- reaction Rh(CO)* → Rh* + CO* on Si-terminated MnP-type RhSi(011) (axes b < a < c): RPBE//rev-vdW-DF2 forward barrier Ea,fwd, referenced to the adsorbed reactant 1.08 eV
- BF₂* → BF* + F* on Ru(0001): RPBE//rev-vdW-DF2 forward barrier Ea,fwd, referenced to the adsorbed reactant 0.76 eV